{"compound": "HfO2", "space_group": "Pca21", "system": "complex of strontium at the hafnium position and an oxygen-site vacancy, lowest-energy configuration for each charge state", "method": "DD-r2SCAN", "remark": "not checked against measurements", "lowest eigenvalue of the elastic dipole tensor in charge state -2, with the Fermi level at the VBM (positive for lattice expansion) [eV]": 11.2, "elastic dipole P_mid (intermediate eigenvalue, positive for outward expansion of the crystal), charge -2, EF = VBM [eV]": 17.1, "P1 in the -2 charge state for EF = Ev (elastic dipole principal values ordered P1 ≥ P2 ≥ P3, positive for dilatation of the crystal) [eV]": 21.0}